Computed values

At the linear response in PBEsol level, BaPd (space group Cmcm, #63) shows an electron-phonon interaction constant λ of 0.10.
According to linear response in PBEsol, La4N3 (space group Pm-3m, #221) has an electron-phonon interaction constant λ of 0.59.
According to linear response in PBEsol, Ra2AuPb (space group Fm-3m, #225) has an electron-phonon interaction constant λ of 0.53.
At the linear response in r2SCAN level, Cu3Tl2Al8Pb2 (space group I4/mmm, #139) shows an electron-phonon interaction constant λ of 0.72.
According to linear response in r2SCAN, ZrBeSi (space group P63/mmc, #194) has an electron-phonon interaction constant λ of 0.10.
At the linear response in PBEsol level, BaRhSb2 (space group Cmcm, #63) shows an electron-phonon interaction constant λ of 0.43.
At the linear response in r2SCAN level, Li2AgCd (space group Fm-3m, #225) shows an electron-phonon interaction constant λ of 0.55.
According to linear response in PBEsol, ScBeB (space group P-6m2) has an electron-phonon interaction constant λ of 0.72.
At the linear response in PBEsol level, InPb3 (space group R-3m) shows an electron-phonon interaction constant λ of 1.14.
At the linear response in PBEsol level, BaCa2PtAu3 (space group Imm2) shows an electron-phonon interaction constant λ of 0.31.
According to linear response in PBEsol, GaBr (space group P-3m1, #164) has an electron-phonon interaction constant λ of 0.86.
At the linear response in r2SCAN level, Li2MgPb3 (space group P-3m1, #164) shows an electron-phonon interaction constant λ of 0.90.